Within HSE06+D3, monoclinic C8H8Cl4 [P2_1/c] is found to have a mean first-shell distance at the Cl site of 1.718 angstrom. Within rVV10, C8H2Cl4O4 [C2/m] is found to have a mean first-shell distance at the Cl site of 1.731 angstrom.